1. AlCu6Ag5 (Cm): DFT-r2SCAN lattice constant a 13.79 Å, lattice constant b 2.781 Å, lattice constant c 10.21 Å
2. mu-Fe7W6, (10-11) face, film thickness 12.0 Å: DFT-r2SCAN calculated band gap 0.00 eV
3. V2Ti4C3N3 (P3m1), O atom occupying a N lattice site (site 2 of 3), doped with 11.1% oxygen: TM density of states within about 0.4 eV of the Fermi level 0.416 states/eV per atom
4. wurtzite CdO (P63mc): BLYP (remark: doubtful: it includes the strain energy of another functional's geometry) energy of formation -1.08 eV/atom; vs measured: CdO (monteponite, Fm-3m): formation enthalpy -61.7 kcal/mol (298 K)
5. CdAt2 (R-3m), 2D sheet, 3-layer-thick film: r2SCAN+D3(BJ) electron affinity 3.98 eV
6. InPd5Se (P4/mmm), Br atom occupying a Se lattice site, 1 out of 4: DFT (LDA) density of states within about 0.4 eV of the Fermi level 0.459 states/eV per atom
7. TaWMo3 (I4mm), V substituting for W, 1 in 5: DFT-HSE06 substitution energy -0.28 eV
8. In7Rh4Y3 (P-1), neutral Rh antisite on the In site (site 2 of 4), pure-element reservoirs, 28-atom supercell: DFT-HSE06 (remark: doubtful: it includes the strain energy of another functional's geometry) defect formation energy 0.41 eV
9. hexagonal LaH3O3: evGW0@r2SCAN calculated band gap 6.06 eV
10. SnPtSc, (110)-oriented film, t ≈ 9 Å, outermost Pt atoms replaced with Pd: DFT-PBEsol work function 3.88 eV
11. NiPd3Fe4 (C2/m), (010) face, film thickness 4.1 Å: DFT-HSE06 (remark: doubtful: it includes the strain energy of another functional's geometry) surface energy 1.69 J/m2
12. Bi2CuS4 (C2/m): HSEsol calculated band gap 0.00 eV